Calculated properties

S1 Sn3 Zr5 (P63/mcm, No. 193)
functional: r2SCAN
resistivity–mean free path product along the worst axis: 44.8 ×10⁻¹⁶ Ω m²

Mg2 Pd1 Zn1 (Cmcm, No. 63)
functional: r2SCAN
resistivity–mean free path product along the worst axis: 13.3 ×10⁻¹⁶ Ω m²